[ωB97M-V//r²SCAN+rVV10] NMe3 adsorbed on α-cristobalite SiO2(101) with 2.4 OSiMe3 and 2.4 OH per nm², coverage 0.61 per nm², intact (remark: not checked against measurements; distant slab atoms move, so it may depend on the cell's size; one of several forms of this termination): binding energy to the surface (negative if bound) = -0.68 eV
[HSE06-D3//r²SCAN+rVV10] tricarbonyl(1,3-cyclohexadiene)ruthenium adsorbed on Si(100)-(2×1), with one OH and one H on each dimer, and every OH on the same side of the row, 0.85 intact molecules per nm² (remark: not checked against measurements): binding energy to the surface (negative if bound) = -0.70 eV
[rev-vdW-DF2//r²SCAN+rVV10] O3 on free-standing monolayer MoS2 with 1/16 of the top-layer S atoms removed, 0.72 intact molecules per nm² (remark: not checked against measurements; at best metastable, as a reacted form is lower in r2SCAN+rVV10): binding energy to the surface (negative if bound) = -2.09 eV
[r²SCAN+rVV10] SiMe3Cl adsorbed on hydroxylated monoclinic HfO2(-111), with 2.3 terminal OH and 2.3 bridging OH per nm², 0.76 intact molecules per nm² (remark: not checked against measurements; at best metastable, as a reacted form is lower in r2SCAN+rVV10): binding energy to the surface (negative if bound) = -0.85 eV
[RPA@PBEsol//r²SCAN+rVV10] atomic F adsorbed on Mo(110), with half a layer of O in threefold hollows (2×1), coverage 0.89 per nm² (remark: not checked against measurements): binding energy to the surface (negative if bound) = -4.13 eV
[vdW-DF2] SiH2(NEt2)2 adsorbed on TiN(111), with a full layer of NH in the places of the next N, 0.68 intact molecules per nm² (remark: not checked against measurements; an idealized termination): binding energy to the surface (negative if bound) = -0.69 eV
[RPBE-D3//r²SCAN+rVV10] SiH4/β-Si3N4(0001) with 6.0 OH and 6.0 NH per nm², 0.67 intact molecules per nm² (remark: not checked against measurements; the surface is metastable, as it has a lower form): binding energy to the surface (negative if bound) = -0.26 eV
[r²SCAN+rVV10//rev-vdW-DF2] Rh(acac)(cod) adsorbed on Rh(111) precovered with 10.2 Si per nm², 1.57 nm² cell, acac: acetylacetonate, cod: 1,5-cyclooctadiene (remark: the same calculation in rev-vdW-DF2 missed its lab check on clean surfaces; a bond is so stretched that an adsorbate may be little more than its pieces; an adsorbed state may be short-lived; the slab's lower magnetic state isn't used): ΔE_ads (negative for stable adsorption) = -4.28 eV
[RPBE-D3//r²SCAN+rVV10] HF adsorbed on hydroxylated α-Al2O3(0001) with 15.3 × 10¹⁴ bridging OH per cm², 0.73 intact molecules per nm² (remark: not checked against measurements): binding energy to the surface (negative if bound) = -0.84 eV
[optB88-vdW//rev-vdW-DF2] NH3(ad) on a Ru(0001) slab preloaded with 2.5 acac ligands per nm², 1.59 nm² cell, acac: acetylacetonate (remark: the same calculation in rev-vdW-DF2 missed its lab check on clean surfaces): ΔE_ads (negative for stable adsorption) = -1.51 eV
[rev-vdW-DF2//r²SCAN+rVV10] AlMe2Cl adsorbed on a free monolayer of WSe2, 0.66 intact molecules per nm² (remark: not checked against measurements; counts from the monomer, though the vapour can be largely dimers): binding energy to the surface (negative if bound) = -0.52 eV
[RPBE-D3//r²SCAN+rVV10] SiMe3(OEt) adsorbed on bare monoclinic WO3(001), 0.92 intact molecules per nm² (remark: not checked against measurements; at best metastable, as a reacted form is lower in r2SCAN+rVV10): binding energy to the surface (negative if bound) = -0.80 eV